Simulation summary

Formula  System  Method  Remark  Ga 2p3/2 XPS binding energy referred to the vacuum level of the surface before adsorption and calibrated to a single measured peak [eV]
bare GaAs(110)  Ga atom (in C2H6Ga; bonded to 2 C, and to As of the surface) of reacted GaMe3 (split into C2H6Ga (on As) and CH3 (on Ga)), coverage 0.74 per nm²  r2SCAN ΔSCF on r2SCAN+rVV10 geometries  its lab check passed, but had no case like this; its calibration, in a metal, may not carry over; other products may be lower  1122.40
pristine am-InGaZnO<sub>4</sub> surface  surface Ga atom (bonded to 4 O, and to C of the adsorbate; 1.6 Å below the adsorbate-free surface's top heavy atom) beside intact adsorbed (3-dimethylaminopropyl)dimethylindium, surface concentration Γ = 0.86 nm⁻²  HSE06 ΔSCF on r2SCAN+rVV10 geometries  its lab check passed, but had no case like this; one small patch, and a learned potential made the glass; partly dissociated, with a bond stretched by over 18%; its calibration, in a metal, may not carry over; at best metastable, as a reacted form is lower  1122.64